First-principles data

| formula | symmetry | functional | long-wavelength birefringence in the independent-particle approximation | long-wavelength refractive index (IPA) |
|---|---|---|---|---|
| AgMoO2(AsO4) | Pnma | r²SCAN with independent particles and HSE06's gap, at long wavelengths | 0.224 | 2.12 |